crystal & symmetry & case & functional & remark & surface energy γ [J m⁻²] \\
\hline
Au₂Cu (001) & Pnma & 8.3 Å film & DFT-r2SCAN & doubtful: it includes the strain energy of another functional's geometry & 1.22 \\
Ni2AgIn2 & P-3m1 & (11-20) surface, 8.6 Å film & DFT-PBEsol & - & 1.15 \\
ZrS2 & P21/m & (100) surface, 19.2 Å film & optB88-vdW & doubtful: it includes the strain energy of another functional's geometry & 0.45 \\
Mg2LaZn4 & I4/mmm & (100) surface, 6.9 Å film & SevenNet-l3i5 (machine-learned potential) & - & 0.74 \\
NbAu₄ (101) & I4/mmm & 5.7 Å film & DFT-PBEsol & - & 1.47 \\
La₂Sb (010) & Pnma & 10.1 Å film & DFT-HSE06 & doubtful: it includes the strain energy of another functional's geometry & 0.79 \\
RbZnP (112̄0) & P6₃/mmc & 10.1 Å film & DFT-PBEsol & - & 0.48 \\
Hf4ZnAlN2 & P-6m2 & (11-20) surface, 4.8 Å film & DFT-PBEsol & - & 2.16 \\
Ta4Rh5In & P4/mmm & (101) surface, 8.5 Å film & DFT-r2SCAN & - & 2.57 \\
Nb₈W (110) & I4/mmm & 13.8 Å film & GAM & doubtful: it includes the strain energy of another functional's geometry & 2.63 \\
PtNi₄Cu₄ (100) & I4/mmm & 3.8 Å film & MACE-MPA-0 (machine-learned potential) & - & 1.89 \\
YScAg₄ (101) & P4/mmm & 10.0 Å film & PET-OMAD-S (machine-learned potential) & - & 1.47 \\
rock-salt indium(II) selenide (001) & Fm3̄m & 11.6 Å film & PET-OMat-S (machine-learned potential) & - & 0.15 \\
Cr₂GaN (112̄0) & R3m & 8.5 Å film & PET-OMat-S (machine-learned potential) & - & 1.72 \\
Nb₂MoGa₂ (100) & P4/mbm & 13.5 Å film & optB88-vdW & doubtful: it includes the strain energy of another functional's geometry & 2.33 \\
Zr₃Ru₂Si₄ (010) & C2/m & 4.0 Å film & PET-MAD-S 1.6 (machine-learned potential) & - & 2.14 \\
Rh₂CuAl₃ (110) & P4/mmm & 8.3 Å film & vdW-DF-cx & doubtful: it includes the strain energy of another functional's geometry & 2.06 \\
CrCuAl (101) & P4/nmm & 8.3 Å film & DFT-r2SCAN & - & 2.41 \\
LaTl₅S₄ (110) & C2/m & 8.1 Å film & DFT-r2SCAN & - & 0.39 \\
Ba2ZnNAs & P21/m & (010) surface, 8.3 Å film & PET-MAD-S 1.6 (machine-learned potential) & - & 0.76 \\
Sc2SbSe & Pnma & (100) surface, 16.9 Å film & SevenNet-0 (machine-learned potential) & - & 0.99 \\
Hg₂ZnSTe₂ (100) & I4̄m2 & 8.7 Å film & DFT-r2SCAN & - & 0.20 \\
Au₂AgAl (110) & P4/mmm & 4.4 Å film & AM05 & doubtful: it includes the strain energy of another functional's geometry & 1.24 \\
tetragonal Heusler FeRh₂Sn (100) & - & 4.1 Å film & SOGGA & doubtful: it includes the strain energy of another functional's geometry & 2.05 \\
LaRhNiAl₂ (100) & P4/nmm & 8.5 Å film & BEEF-vdW & doubtful: it includes the strain energy of another functional's geometry & 1.44 \\
YTaN₂ (010) & Pnma & 4.8 Å film & DFT-PBEsol & - & 2.27 \\
LaHfNbN₃ (100) & P2₁/m & 5.6 Å film & DFT-PBEsol & - & 2.06 \\
Ag3Cu7 & P4mm & (110) surface, 3.9 Å film & MEAM (force field) & - & 1.12 \\
Au₂ZnAl₂ (010) & Pmmn & 8.7 Å film & r2SCAN+D3(BJ) & - & 1.37 \\
Au₂AgZn (112̄0) & R3̄m & 8.6 Å film & DFT-r2SCAN & - & 0.99 \\
ScMnRuSi2 & I-4m2 & (100) surface, 5.8 Å film & DFT-r2SCAN & - & 2.16 \\
Cs2PbF2Cl2 & I4/mmm & (100) surface, 12.2 Å film & DFT-PBEsol & - & 0.19 \\